Computed values

compound & space group & case & method & result \\
\hline
Ba5Mg & C2/m & (100) surface, 13.6 Å film & PBEsol & mean nearest-neighbor separation 3.741 angstrom; distance between the top and bottom atomic planes of the slab 11.11 angstrom; separation of the closest pair of atoms 3.620 angstrom \\
copper(III) fluoride & - & 2D sheet & r²SCAN & ionization energy 10.17 eV \\
Hf3RhCo2 & P4/mmm, no. 123 & - & PBEsol & N(E) within ~0.4 eV of EF 0.945 states/eV per atom; spin polarisation of the electronic states near the Fermi level -4.71 %; maximum spin magnetic moment on a single atom 0.484 μ_B \\
AuInBi & P3m1, no. 156 & Zn substitutional on In (site 1 of 3), 1 in 12 & PBEsol & substitution energy 0.23 eV \\